Formula & Theory & Remark & Binding energy of the free neutral atom to the sheet (positive if bound) [eV] \\
\hline
in-layer molybdenum interstitial in freestanding single-layer 2H-MoS₂ biaxially compressed by 2% & rev-vdW-DF2 & the same atoms are lower as another defect; not checked against measurements & 1.82 \\